Calculated properties

Calculations on Al₄RhIr₂Ca in #166 with PET-OMat-S (machine-learned potential) yield an elastic constant C44 of 50.33 GPa, a Hill-averaged Poisson ratio of 0.248, a longitudinal sound speed in the polycrystalline material of 4.647 km s⁻¹, an aggregate shear-wave velocity VS of 2.689 km s⁻¹ and a θD from the mean sound velocity of 345.1 K.

With SevenNet-0 (machine-learned potential), we obtain for GaInLiNaS₄ in #82 an elastic constant C44 of 19.70 GPa, a maximum zone-centre phonon frequency ω_max of the modelled cell of 302.1 cm^-1, a Hill-averaged Poisson ratio of 0.332, a longitudinal sound speed in the polycrystalline material of 4.209 km s⁻¹, an aggregate shear-wave velocity VS of 2.110 km s⁻¹ and a θD from the mean sound velocity of 244.0 K.

With Stillinger-Weber (force field), we obtain for ordered ZnS₀.₄Te₀.₆ in #119 an elastic constant C44 of 22.83 GPa, a Hill-averaged Poisson ratio of 0.352, a longitudinal sound speed in the polycrystalline material of 4.635 km s⁻¹, an aggregate shear-wave velocity VS of 2.217 km s⁻¹ and a θD from the mean sound velocity of 254.4 K.

With PET-MAD-S 1.6 (machine-learned potential), we obtain for Cu₂MgI₄ in #121 an elastic constant C44 of 14.18 GPa, a Hill-averaged Poisson ratio of 0.296, a longitudinal sound speed in the polycrystalline material of 2.737 km s⁻¹, an aggregate shear-wave velocity VS of 1.474 km s⁻¹ and a θD from the mean sound velocity of 153.8 K.

With SevenNet-0 (machine-learned potential), we obtain for ScPO₃ in #160 an elastic constant C44 of 20.94 GPa, a Hill-averaged Poisson ratio of 0.331, a longitudinal sound speed in the polycrystalline material of 5.763 km s⁻¹, an aggregate shear-wave velocity VS of 2.899 km s⁻¹ and a θD from the mean sound velocity of 397.1 K.

With SevenNet-0 (machine-learned potential), we obtain for Cu₂ZrSi₂ in #139 an elastic constant C44 of 42.79 GPa, a Hill-averaged Poisson ratio of 0.363, a longitudinal sound speed in the polycrystalline material of 5.474 km s⁻¹, an aggregate shear-wave velocity VS of 2.539 km s⁻¹ and a θD from the mean sound velocity of 348.8 K.

With MACE-MPA-0 (machine-learned potential), we obtain for YNi2Ga in R-3m an elastic constant C44 of 36.43 GPa, a Hill-averaged Poisson ratio of 0.309, a longitudinal sound speed in the polycrystalline material of 4.742 km s⁻¹, an aggregate shear-wave velocity VS of 2.494 km s⁻¹ and a θD from the mean sound velocity of 322.2 K.

Calculations on AlIn₃Sc₄N₈ in #160 with MACE-MPA-0 (machine-learned potential) yield an elastic constant C44 of 97.33 GPa and a Hill-averaged Poisson ratio of 0.256.

Calculations on In2Al2AsSb3 in P3m1 with DFT (PBEsol) yield an elastic constant C44 of 19.97 GPa, a Hill-averaged Poisson ratio of 0.293, a Vickers hardness (empirical model) of 3.667 GPa, a longitudinal sound speed in the polycrystalline material of 4.090 km s⁻¹, an aggregate shear-wave velocity VS of 2.212 km s⁻¹ and a θD from the mean sound velocity of 235.8 K.

With SevenNet-l3i5 (machine-learned potential), we obtain for Au₆PdBa₂Si in #166 an elastic constant C44 of 21.61 GPa, a Hill-averaged Poisson ratio of 0.398, a longitudinal sound speed in the polycrystalline material of 2.881 km s⁻¹, an aggregate shear-wave velocity VS of 1.187 km s⁻¹ and a θD from the mean sound velocity of 137.0 K.

Calculations on ZrRh3Zn2 in P-3m1 with PET-MAD-S 1.6 (machine-learned potential) yield an elastic constant C44 of 65.68 GPa, a Hill-averaged Poisson ratio of 0.318, a longitudinal sound speed in the polycrystalline material of 5.227 km s⁻¹, an aggregate shear-wave velocity VS of 2.700 km s⁻¹ and a θD from the mean sound velocity of 367.9 K.

Calculations on Mn4RhCo3 in I4/mmm with PET-OMat-S (machine-learned potential) yield an elastic constant C44 of 108.5 GPa, a Hill-averaged Poisson ratio of 0.310, a longitudinal sound speed in the polycrystalline material of 5.979 km s⁻¹, an aggregate shear-wave velocity VS of 3.138 km s⁻¹ and a θD from the mean sound velocity of 453.8 K.

With DFT (PBEsol), we obtain for NiAuSb in #216 an elastic constant C44 of 19.49 GPa, a Hill-averaged Poisson ratio of 0.420, a longitudinal sound speed in the polycrystalline material of 3.665 km s⁻¹, an aggregate shear-wave velocity VS of 1.358 km s⁻¹ and a θD from the mean sound velocity of 175.3 K.

With EAM (force field), we obtain for Ta5Pd in P4/mmm an elastic constant C44 of 82.80 GPa, a Hill-averaged Poisson ratio of 0.353, a longitudinal sound speed in the polycrystalline material of 4.165 km s⁻¹, an aggregate shear-wave velocity VS of 1.984 km s⁻¹ and a θD from the mean sound velocity of 254.0 K.

Calculations on AlCdAsSe in #160 with DFT (PBEsol) yield an elastic constant C44 of 22.62 GPa, a Hill-averaged Poisson ratio of 0.314, a longitudinal sound speed in the polycrystalline material of 4.463 km s⁻¹, an aggregate shear-wave velocity VS of 2.323 km s⁻¹ and a θD from the mean sound velocity of 264.1 K.

Calculations on Ag₂BaF₁₂ in #115 with PET-MAD-S 1.6+D3(BJ) (machine-learned potential) yield an elastic constant C44 of 9.58 GPa, a maximum zone-centre phonon frequency ω_max of the modelled cell of 617.6 cm^-1 and a Hill-averaged Poisson ratio of 0.322.